Computed values

PET-OMat-S (machine-learned potential) run on VRu3 (P63/mmc), (0001) surface, 6.3 Å film finished: γ_surf = 2.21 J/m^2
BEEF-vdW run on AlSb2Ti5 (I4/mcm), (101) slab, thickness t = 11.5 Å (remark: doubtful: it includes the strain energy of another functional's geometry) finished: γ_surf = 1.65 J/m^2
GGA-PBEsol run on As5Sc4Ti (I4/m), (110) slab, thickness t = 11.9 Å finished: γ_surf = 1.22 J/m^2
GGA-PBEsol run on Ag2AlLa8 (C2/m), (110) slab, thickness t = 14.8 Å finished: γ_surf = 0.96 J/m^2
BLYP run on CdCo2F6 (P-31m), (10-11) slab, thickness t = 13.2 Å (remark: doubtful: it includes the strain energy of another functional's geometry) finished: γ_surf = 0.39 J/m^2
GGA-PBEsol run on YZnGa3 (I4mm), (100) surface, 8.3 Å film finished: γ_surf = 0.91 J/m^2
GGA-PBEsol run on AuGaSr4 (P4/mmm), (101) slab, thickness t = 11.1 Å finished: γ_surf = 0.69 J/m^2
r²SCAN run on TmPtP (P-6m2), (11-20) surface, 4.1 Å film finished: γ_surf = 1.30 J/m^2
PET-OMat-S (machine-learned potential) run on CdS2Te3Zn4 (Cm), (010) slab, thickness t = 6.2 Å finished: γ_surf = 0.26 J/m^2
HSE06 run on MgSe3TeZn3 (R3m), (11-20) slab, thickness t = 6.2 Å finished: γ_surf = 0.37 J/m^2
HSE06 run on Cr4Mo (I4/m), (100) slab, thickness t = 9.7 Å (remark: doubtful: it includes the strain energy of another functional's geometry) finished: γ_surf = 3.64 J/m^2
PET-OMat-S (machine-learned potential) run on Al3PtTa2 (P63/mmc), (10-10) slab, thickness t = 8.9 Å finished: γ_surf = 1.82 J/m^2
Stillinger-Weber (force field) run on STeZn2 (R3m), (11-20) slab, thickness t = 8.1 Å finished: γ_surf = 0.80 J/m^2
r²SCAN+rVV10 run on BiLaNi (F-43m), (110) slab, thickness t = 9.4 Å finished: γ_surf = 1.12 J/m^2
HSE06 run on Ni2Ti13 (P-1), (110) slab, thickness t = 8.3 Å (remark: doubtful: it includes the strain energy of another functional's geometry) finished: γ_surf = 2.25 J/m^2
HSE06 run on Nb2Ta3W5 (P2/m), (110) slab, thickness t = 7.1 Å (remark: doubtful: it includes the strain energy of another functional's geometry) finished: γ_surf = 3.50 J/m^2
HSE06 run on Cu6HfZr (R-3), (11-20) slab, thickness t = 7.4 Å (remark: doubtful: it includes the strain energy of another functional's geometry) finished: γ_surf = 1.68 J/m^2
r²SCAN run on AlCuSeTe (Cc), (010) slab, thickness t = 16.3 Å finished: γ_surf = 0.40 J/m^2
GGA-PBEsol run on Pb4SSe2Te (R3m), (11-20) surface, 6.5 Å film finished: γ_surf = 0.50 J/m^2
EAM (force field) run on Fe4Ni (R-3m), (10-11) slab, thickness t = 4.2 Å finished: γ_surf = 1.64 J/m^2
MS1 run on Sc2Te3 (P21/m), (010) surface, 6.1 Å film (remark: doubtful: it includes the strain energy of another functional's geometry) finished: γ_surf = 0.62 J/m^2
PET-MAD-S 1.6 (machine-learned potential) run on Sr2Pt2InSn3 (Cm), (010) surface, 8.9 Å film finished: γ_surf = 0.92 J/m^2
SevenNet-0 (machine-learned potential) run on FLaO3Se (P-1), (100) slab, thickness t = 9.2 Å finished: γ_surf = 0.34 J/m^2
GGA-PBEsol run on CoGaRuZr (F-43m), (110) slab, thickness t = 8.6 Å finished: γ_surf = 2.16 J/m^2
rev-vdW-DF2 run on ScTaGa (P4/nmm), (100) surface, 9.7 Å film (remark: doubtful: it includes the strain energy of another functional's geometry) finished: γ_surf = 2.09 J/m^2
WC run on AlGaS2Se (Cm), (010) slab, thickness t = 5.6 Å (remark: doubtful: it includes the strain energy of another functional's geometry) finished: γ_surf = 0.59 J/m^2
r²SCAN+SOC run on N2ScZr (P4/mmm), (110) slab, thickness t = 6.8 Å finished: γ_surf = 1.53 J/m^2
r²SCAN+D3(BJ) run on AlMg2Pd4Y (R-3m), (11-20) slab, thickness t = 9.0 Å (remark: doubtful: it includes the strain energy of another functional's geometry) finished: γ_surf = 1.48 J/m^2
r²SCAN+D3(BJ) run on Sc2NO (C2/c), (001) surface, 6.7 Å film finished: γ_surf = 1.71 J/m^2
HSE06 run on HgS3Zn2 (P3m1), (11-20) slab, thickness t = 7.8 Å finished: γ_surf = 0.30 J/m^2
LDA run on F6Li2Sn (P42/mnm), (001) slab, thickness t = 4.6 Å finished: γ_surf = 0.49 J/m^2
r²SCAN run on Au2SnY2 (P42/mnm), (100) slab, thickness t = 11.7 Å finished: γ_surf = 1.28 J/m^2